Computed values

amorphous InGaZnO4 (cooled at 3 K/ps), O atom (bonded to 2 Ga and 1 Zn; 3.37 Å from the defect) at an O vacancy holding one H (charge +1; as H on metal; the missing O was bonded to 1 Ga and 3 Zn; nearest metals Ga at 1.8 Å, Zn at 1.9 Å, Zn at 2.9 Å, Zn at 3.1 Å and Ga at 3.3 Å) by HSE06 on r²SCAN geometries (remark: such values missed their lab check; a learned potential made the glass; includes a lasting rearrangement of the glass) → ¹⁷O C_Q 4.78 MHz